When the product complex of the gas-phase silylation Mo(CH2CHCH2)Cp(CO)2 + Si2H6 → Mo(SiH3)Cp(CO)2 + SiH3CH2CHCH2 (singlet) is calculated with PW6B95-D3(BJ)//ωB97X-D3(BJ) (remark: not checked against measurements), the H − H(separated reactants) at 298 K is -38.9 kJ/mol. When Al interstitial in a-SiOCN with 11% H (charge +3, Fermi level at mid-gap, mean over cells' lowest sites) is calculated with HSE06 on r2SCAN geometries (remark: not checked against measurements; the glass is a bond-switching model; the glass settled further in some cells), the solution energy relative to a free aluminum atom is 0.47 eV. When one He atom in densified amorphous SiO2 network (at one cell's bottleneck, in a ring of 10 Si and 10 O atoms, centred 1.9 Å from the nearest atom of the undisturbed glass, closest contact He to O 2.16 Å, at the transition state) is calculated with r2SCAN+rVV10 (remark: the glass is a bond-switching model), the highest harmonic normal-mode frequency of the gas species with the glass network fixed is 600 1/cm and the 2nd highest harmonic frequency of the guest (host atoms fixed) is 270 1/cm. When cyclo[CCHCHCHCH]* → CHCHCHCCH* on Al-terminated RuAl(100) is calculated with r2SCAN+rVV10//rev-vdW-DF2 (remark: the same calculation in rev-vdW-DF2 missed its lab check), the Ea from the adsorbed reactant is 2.02 eV. We ran r²SCAN on polar Pca2₁ Hf0.5Zr0.5O2 containing Ba on 3.12% of cation sites together with compensating O-site vacancies on 1.56% of O sites ((001) film at +2% biaxial strain, one quasi-random Zr16Hf15BaO63 cell, single domain, axis 1 the long one and 3 along the polarization as counted from fluorite) (remark: not checked against measurements) and found that its piezoelectric modulus e33 is -2.23 C/m2, its piezoelectric modulus e31 is -3.91 C/m2, its piezoelectric modulus e32 is -2.43 C/m2, its piezoelectric modulus e15 is -0.74 C/m2 and its piezoelectric modulus e24 is 0.29 C/m2. We ran r2SCAN+rVV10 on wurtzite AlN with Mg on 16.7% of the cation sites and Ta on 8.33% of the cation sites ((0001) film at +3% biaxial strain, one quasi-random Al36Mg8Ta4N48 cell, single domain) (remark: not checked against measurements) and found that its elastic constant C11 is 298 GPa, its elastic constant C12 is 102 GPa, its elastic constant C13 is 111 GPa, its elastic constant C33 is 193 GPa and its elastic constant C44 is 118 GPa. We ran scalar-relativistic r2SCAN on an isolated neutral Na–Se atom pair (lowest electronic state found, spin-unrestricted) and found that its twice the total spin projection (2S_z) at 0.2 Å is 3, its twice the total spin projection (2S_z) at 0.25 Å is 1, its twice the total spin projection (2S_z) at 0.3 Å is 1, its twice the total spin projection (2S_z) at 0.35 Å is 1, its twice the total spin projection (2S_z) at 0.4 Å is 1 and its twice the total spin projection (2S_z) at 0.45 Å is 1. When a top Hf atom (originally bonded to 4 O and 3 Cl) carrying 3 I (the surface has 3 Cl fewer) on chlorinated m-HfO2(-111) with 9.2 Cl/nm² (1.31 nm² cell) is calculated with r2SCAN+rVV10 (remark: includes the strain of a crowded layer), the Bader partial charge on the hafnium atom is 2.29 e, the total ligand charge from Bader analysis is -1.69 e, the outward atomic displacement of Hf is 4.00 angstrom, the bond length from the Hf atom to its nearest bonded surface atom is 2.55 angstrom and the number of remaining Hf–surface bonds is 1. We ran r2SCAN+rVV10 on the reaction OH* + N2H4 → NHNH2* + H2O (surface group's replacement) on amorphous InGaZnO4 with a surface OH density of 6.9 nm⁻² (1.16 nm² cell) (remark: one patch of a glass that a learned potential made) and found that its vibrational zero-point contribution to the energy barrier from the adsorbed state is -0.15 eV, its vibrational zero-point contribution to the saddle-point energy relative to the reactants at infinite separation is -0.03 eV, its ΔZPE_ads (pre-reaction state) is 0.11 eV and its zero-point energy correction to the reaction energy (separated reactants to separated products) is -0.03 eV. We ran HSE06-D3//r2SCAN+rVV10 on Ti(OMe)4 adsorbed on bare α-Al2O3(0001) (coverage 0.73 per nm², intact) (remark: not checked against measurements; counts from the monomer, though the vapour can be largely dimers) and found that its binding energy to the surface (negative if bound) is -5.43 eV. We ran ωB97M-V//ωB97X-D3(BJ) on the gas-phase dissociation InH2(OH2)⁺ → InH2 + H2O⁺ (remark: not checked against measurements) and found that its dissociation energy D_0 is 7.08 eV. We ran HSE06 ΔSCF on a Si atom (bonded to 3 O at 1.65 to 1.68 Å; 1.6 Å from the defect's centre; 3.3 Å into the amorphous SiO2 from the interface) at an O vacancy (charge -1; spin moment 1 μB; 3.1 Å into the amorphous SiO2 from the interface) in a stack of all-amorphous HfO2-on-SiO2 stack (remark: atoms' shifts narrowly missed their lab check; one small model of the interface; the mean of any spin-split line; the frozen core made Si's shifts 12% too large in test molecules) and found that its Si 2p chemical shift relative to the same atom in the absence of the defect is -2.53 eV. We ran HSE on a silicon–germanium divacancy (V_Si–V_Ge) in zinc-blende Si0.5Ge0.5 (F-43m, cubic) (an ordered alloy, in its lowest form at each charge) (remark: the spin is unsure; not checked against measurements) and found that its formation energy relative to the unstrained crystal at -1.5% hydrostatic volume strain, charge -3, Fermi energy at the valence band edge is -304 meV. We ran r2SCAN-D4//ωB97X-D3(BJ) on gaseous Ta(tBu)F4 (name: (tert-butyl)tetrafluorotantalum) (remark: not checked against measurements) and found that its first vertical ionization energy is 9.83 eV, its first adiabatic ionization energy is 8.43 eV, its EA (vertical) is 0.35 eV, its adiabatic electron affinity is 0.88 eV and its VDE of the anion is 1.77 eV. When Mo-for-W substitution in a freestanding 2H-phase WTe2 monolayer is calculated with dielectric-dependent range-separated hybrid r2SCAN, the equilibrium charge state at midgap is 0.00 e and the only stable defect charge is 0.00 e. When a 6-atom Ru cluster on monolayer 1T-HfS2 (unreacted with the surface) is calculated with r2SCAN+rVV10 (remark: this method missed its lab check; a larger cell may hold a lower, longer shape; rests on an intact structure that is metastable against reacting with the surface; the flat form isn't level), the energy of the heaped or upright form less the flat-lying form is 0.04 eV. We ran r2SCAN+rVV10 on the reaction N-H* + HfCl4 → N-HfCl3* + HCl on β-phase Si3N4(0001) covered by 6.0 OH and 6.0 NH per nm² (1.50 nm² cell) (remark: other bonds change too; the slab has a lower form) and found that its dTS(H–Cl) of the bond formed in the reaction is 1.45 angstrom, its dTS(Hf–N) of the bond formed in the reaction is 2.26 angstrom, its dTS(N–H) of the bond cleaved in the reaction is 1.57 angstrom and its lower limit of the transition-state imaginary frequency is 438 1/cm. When the reaction Si-O + H2O → Si-OH + H-O of one molecule with one Si-O bond in fluorosilicate glass (SiOF) with 7% F (modelled as Si36F8O68) (at one 1.62 Å bond picked as typical, with the attacked Si bonded to 4 O, and the leaving O to 2 Si at an angle of 135° to the bond) is calculated with r2SCAN+rVV10 (remark: this method missed its lab check on reaction energies; the glass is a bond-switching model), the Gibbs free energy of reaction at 25 °C with each gas at 1 bar is 0.86 eV, the Gibbs free energy of reaction at 400 °C with each gas at 1 bar is 1.46 eV and the Gibbs free energy of reaction at 900 °C with each gas at 1 bar is 2.20 eV. We ran LC-ωPBE-D3(BJ)/SMD//B3LYP-D4 on H3O⁺-mediated Si–O bond hydrolysis in Si(OH)3–OSiH3 (SiO2 cluster model) in aqueous solution (no further explicit waters, etchant at 1 mol/L, associative path) (remark: this method missed its lab check; with so few waters the separated reactants lie too high, so the etchant seems too reactive) and found that its activation free energy at 25 °C (largest rise from the reactants or any earlier minimum) is 78.4 kJ/mol and its decadic logarithm of the Eyring–Polanyi rate per bond in s⁻¹ at 25 °C with etchant at 1 mol dm⁻³ is -0.9. When a C atom (in CH3; bonded to 3 H, and to 3 Ru of the surface) of the adsorbed product of the step NMe2* → NMe* + CH3* (earlier: NMe2 is adsorbed alone) on adsorbate-free Ru(0001) (coverage 0.99 per nm²) is calculated with r2SCAN on r2SCAN+rVV10 geometries (remark: the product may have lower forms), the initial-state Bader charge of C (no core hole) is -0.39 e, the q_Bader(C) with the core hole (hole charge included) is -1.20 e and the Bader electron gain ΔN of the adsorbate in response to core ionization (overestimates the transferred charge) is 0.69. We ran LC-ωPBE-D3(BJ)/SMD//B3LYP-D4 with no outer waters on the aqueous conversion of [Ga(HO2)3(H2O)2] (trigonal bipyramidal, singlet, ligand bound by 3 O, protonated at O ×3) to [Ga(HO2)3(H2O)3] (octahedral, singlet, ligand bound by 3 O, protonated at O ×3) (balanced by liquid water; ligand, in any protonation state: peroxide) (remark: not checked against measurements) and found that its ΔG° at 25 °C is 19.9 kJ/mol. When the aqueous cleavage of the Si-As bond of SiH2(OH)-AsH2 (a cluster model of arsenic-doped silicon) by OH⁻ (3 further explicit waters, etchant at 1 mol/L, associative path) is calculated with ωB97M-V/C-PCM//B3LYP-D4 (remark: this method missed its lab check; the change with temperature is unreliable), the decadic logarithm of the Eyring–Polanyi rate per bond in s⁻¹ at 80 °C with etchant at 1 mol dm⁻³ is 5.0. When rock salt AlN with Zn on 25% of the cation sites and Zr on 25% of the cation sites (stress-free, one quasi-random Al24Zn12Zr12N48 cell) is calculated with r²SCAN (remark: the same calculation in r2SCAN+rVV10 missed its lab check), the ΔE relative to wurtzite is 258.3 meV per formula unit. We ran PBEsol ΔSCF on r2SCAN+rVV10 geometries on a Ga atom (in C2H6Ga; bonded to 2 C, and to Ge of the surface) of reacted GaMe3 (split into C2H6Ga (on Ge) and CH3 (on Ge)) on bare Ge(100) in the p(2×2) buckled-dimer reconstruction (coverage 0.78 per nm²) (remark: not checked against measurements; other products may be lower) and found that its XPS shift ΔEB of Ga 2p3/2 relative to Ga with 3 C neighbours in trimethylgallium vapour is -1.46 eV. When the gas-phase reaction Al(dmap)3 → Al(dmap)2 + dmap (dmap: 1-dimethylamino-2-propoxo) is calculated with a collision-limit estimate on r2SCAN-D4//PBE0-D3(BJ) (remark: not checked against measurements), the log10 k∞ (s⁻¹), upper bound, 200 °C is -29.1, the log10 k∞ (s⁻¹), upper bound, 300 °C is -20.2 and the log10 k∞ (s⁻¹), upper bound, 400 °C is -14.0. We ran ωB97M-V/SMD//B3LYP-D4 on the transition state in the aqueous cleavage of the Si-Si bond of Si(OH)3-SiH3 (a cluster model of silicon) by water (no further explicit waters, etchant at 1 mol/L, direct path with no adduct; at this point: Si-O forms, Si-Si breaks and H transfer) and found that its WBI of the Si–Si bond to the leaving group is 0.28, its IAO charge on the central Si atom is 1.87 e, its IAO charge on the leaving Si is -0.20 e and its Wiberg bond index of the forming Si–O bond is 0.48. We ran GGA-PBEsol on silicon solute at the Σ11[1-10](113) symmetrical tilt grain boundary in face-centered cubic aluminum (one solute atom per 0.93 nm²) (remark: the same calculation in r2SCAN missed its lab check) and found that its ΔE_seg for the most stable segregation site, bulk Al substitutional reference (negative = attractive) is -0.10 eV. We ran ωB97M-V//ωB97X-D3(BJ) on gaseous Sr(O2CH) (name: (formato)strontium) and found that its Sr 5s character of the excess-electron orbital in the relaxed anion is 84 %, its fraction of the excess-electron orbital not spanned by the occupied free-atom shells at the anion equilibrium geometry is 13 % and its rms radius of the anion orbital holding the extra electron after geometry relaxation is 3.1 angstrom. When Re adatom on free-standing tetravacancy graphene (missing one C and its 3 nearest neighbours) (where it lands) is calculated with r2SCAN+rVV10 (remark: this method missed its lab check), the magnitude of z relative to the sheet midplane is 0.00 angstrom. We ran r²SCAN on HfNi4As2 (P42/mnm) (r2SCAN structure) and found that its average Fermi velocity is 2.87 ×10⁵ m/s. When the ionizing collision of an electron with a free BeH2 molecule producing BeH + H⁺ + 2e is calculated with r2SCAN-D4//ωB97X-D3(BJ) (remark: not checked against measurements), the reaction threshold energy from thermochemistry at 0 K is 17.37 eV. When the product complex of the gas-phase ligand exchange Si(CH3)3(N(CH3)2) + Zn(C2H5)2 → Si(CH2CH3)(CH3)2(N(CH3)2) + Zn(C2H5)(CH3) (singlet) is calculated with PBE0-D3(BJ)//ωB97X-D3(BJ) (remark: not checked against measurements), the H − H(separated reactants) at 298 K is -43.6 kJ/mol.